First-principles data

[r2SCAN] La2Pd6Sn (space group P-3m1): density of states within about 0.2 eV of the Fermi energy = 0.574 states/eV per atom
[r2SCAN] cubic MoNbTaW (space group F-43m): density of states within about 0.2 eV of the Fermi energy = 0.644 states/eV per atom, average Fermi velocity = 7.339 10⁵ m/s
[r2SCAN] Cu2S3Si, (010)-oriented slab, film thickness ~11 Å, plane indexed on the ordered lattice, Te replacing the outermost S atoms: density of states within about 0.2 eV of the Fermi energy = 0.165 states/eV per atom
[optB88-vdW] tetragonal Ge2Pd2Y (space group I4/mmm): density of states within about 0.2 eV of the Fermi energy = 0.501 states/eV per atom
[HSE06] La5IrGa2 (space group Pbam), (010) surface, 12.1 Å film: density of states within about 0.2 eV of the Fermi energy = 0.757 states/eV per atom
[AM05] tetragonal B2Ta2W(100) surface (space group P4/mbm), 15.2 Å thick: density of states within about 0.2 eV of the Fermi energy = 0.415 states/eV per atom
[N12] tetragonal Si2V2W(100) surface (space group P4/mbm), 12.9 Å thick: density of states within about 0.2 eV of the Fermi energy = 0.772 states/eV per atom
[BEEF-vdW] tetragonal Au8Cu (space group I4/mmm): density of states within about 0.2 eV of the Fermi energy = 0.265 states/eV per atom
[SOGGA] hexagonal Al3Nb2Ni(10-10) surface (space group P63/mmc), 13.3 Å thick: density of states within about 0.2 eV of the Fermi energy = 0.578 states/eV per atom
[LDA] rhombohedral CuO2 (copper dioxide) (space group R-3m), atomically thin sheet, 1L: density of states within about 0.2 eV of the Fermi energy = 1.589 states/eV per atom
[LDA] trigonal AlCo2Si2 (space group P-3m1): density of states within about 0.2 eV of the Fermi energy = 0.289 states/eV per atom
[BEEF-vdW] rhombohedral RbSe2Sm (space group R-3m): density of states within about 0.2 eV of the Fermi energy = 1.553 states/eV per atom, average Fermi velocity = 0.552 10⁵ m/s, spin polarization near the Fermi level = 99.74 %, largest atomic spin magnetic moment = 5.241 μB
[r2SCAN] PtNi2Ag3O6 (space group C2/m), (010) surface, 13.5 Å film: density of states within about 0.2 eV of the Fermi energy = 0.365 states/eV per atom, spin polarization near the Fermi level = 70.35 %, largest atomic spin magnetic moment = 1.463 μB
[HSE06] Mg2Tl (space group P-62m), (10-10) surface, 14.1 Å film (remark: doubtful): density of states within about 0.2 eV of the Fermi energy = 0.267 states/eV per atom
[r²SCAN+D3(BJ)] hexagonal Cu3Ir (space group P63/mmc): density of states within about 0.2 eV of the Fermi energy = 0.874 states/eV per atom
[r²SCAN+rVV10] orthorhombic ScSeTe(010) surface (space group Cmcm), 21.7 Å thick (remark: doubtful): density of states within about 0.2 eV of the Fermi energy = 0.557 states/eV per atom
[HISS] Ti3Rh4Au (space group R-3m), (10-10) surface, 3.8 Å film: density of states within about 0.2 eV of the Fermi energy = 0.512 states/eV per atom
[EV93] La2Ni3Si2, (001)-oriented slab, film thickness ~12 Å, plane indexed on the ordered lattice, Pt replacing the outermost Ni atoms: density of states within about 0.2 eV of the Fermi energy = 0.632 states/eV per atom
[HSE06] cubic AgHfInPd(110) surface (space group F-43m), 11.6 Å thick: density of states within about 0.2 eV of the Fermi energy = 0.415 states/eV per atom
[HSE06] SrNiCu2 (space group R-3m), (11-20) surface, 6.2 Å film: density of states within about 0.2 eV of the Fermi energy = 0.457 states/eV per atom
[LDA] Ca4NSn2, (001)-oriented slab, thickness: approx. 7 Å, indexing: ordered cell: density of states within about 0.2 eV of the Fermi energy = 0.607 states/eV per atom
[SCAN+rVV10] rhombohedral Ag3Au2(10-11) surface (space group R-3m), 9.9 Å thick: density of states within about 0.2 eV of the Fermi energy = 0.301 states/eV per atom
[HSE06] Pd2Zn5, (100) film, about 13 Å thick, with Li for the outermost Zn: density of states within about 0.2 eV of the Fermi energy = 0.243 states/eV per atom
[r2SCAN] tetragonal Bi4SY5(001) surface (space group I4/m), 9.2 Å thick: density of states within about 0.2 eV of the Fermi energy = 0.274 states/eV per atom
[HISS] orthorhombic Mo2NiRh(110) surface (space group Pmmm), 11.0 Å thick: density of states within about 0.2 eV of the Fermi energy = 0.637 states/eV per atom
[LDA] Bi3Ca2In2, (001)-oriented slab, ~10 Å slab cut parallel to {0001} of the hexagonal parent structure, with Cd occupying the outermost In sites: density of states within about 0.2 eV of the Fermi energy = 0.610 states/eV per atom
[r2SCAN] MnPtCu2 (space group I4/mmm): density of states within about 0.2 eV of the Fermi energy = 0.340 states/eV per atom, average Fermi velocity = 7.043 10⁵ m/s, spin polarization near the Fermi level = -21.09 %, largest atomic spin magnetic moment = 4.071 μB
[BEEF-vdW] Ag7Cu2 (space group C2/m), (100) surface, 8.6 Å film: density of states within about 0.2 eV of the Fermi energy = 0.267 states/eV per atom
[HSE06] BFeIr, (100)-oriented slab, film thickness ~8 Å, plane indexed on the ordered lattice, Ru replacing the outermost Fe atoms: density of states within about 0.2 eV of the Fermi energy = 0.276 states/eV per atom, spin polarization near the Fermi level = -5.73 %, largest atomic spin magnetic moment = 3.227 μB
[PBEsol] tetragonal Mg3ScY2 (space group P4/mmm): density of states within about 0.2 eV of the Fermi energy = 1.272 states/eV per atom, Voigt–Reuss–Hill shear modulus = 22.39 GPa, E_VRH = 57.80 GPa, C11 = 56.51 GPa, C12 = 40.21 GPa, C13 = 40.81 GPa
[HSEsol] rhombohedral AlZn4(10-11) surface (space group R-3m), 9.6 Å thick (remark: doubtful): density of states within about 0.2 eV of the Fermi energy = 0.263 states/eV per atom
[SOGGA] orthorhombic BPtV(001) surface (space group Cmcm), 10.2 Å thick: density of states within about 0.2 eV of the Fermi energy = 0.823 states/eV per atom